With r²SCAN+rVV10, we obtain for tetragonal lead selenide (PbSe) [No. 129] a magnetic moment per atom of 0.0 μ_B/atom. Calculations on orthorhombic AgCd₂GaS₄ [No. 31] with r²SCAN+rVV10 yield a magnetic moment per atom of 0.0 μ_B/atom. Calculations on orthorhombic HgCr₂Se₃S [No. 44] with r2SCAN yield a magnetic moment per atom of 0.9 μ_B/atom. With r²SCAN+rVV10, we obtain for orthorhombic KBeH₃ [No. 19] a magnetic moment per atom of 0.0 μ_B/atom. With r²SCAN+U, we obtain for Sr3Fe2SiO8 [Pmc21] a magnetic moment per atom of 0.0 μ_B/atom. With r2SCAN, we obtain for tetragonal BaTaO₂F₃ [No. 129] a magnetic moment per atom of 0.0 μ_B/atom. Calculations on LuMnO3 [Pnma] with r²SCAN+U+rVV10 yield a magnetic moment per atom of 0.8 μ_B/atom. Calculations on Mg2BeF6 [P-31m] with r²SCAN0 yield a magnetic moment per atom of 0.0 μ_B/atom. With PBE, we obtain for cubic Sc₃SiN [No. 221] a magnetic moment per atom of 0.0 μ_B/atom. Calculations on cubic Hg₃Te₂I₂ [No. 199] with r²SCAN+D4 yield a magnetic moment per atom of 0.0 μ_B/atom. Calculations on LaLuSe3 [Pnma] with r²SCAN+rVV10 yield a magnetic moment per atom of 0.0 μ_B/atom. With PBE, we obtain for rhombohedral NaNi₁₂B₆ [No. 166] a magnetic moment per atom of 0.0 μ_B/atom.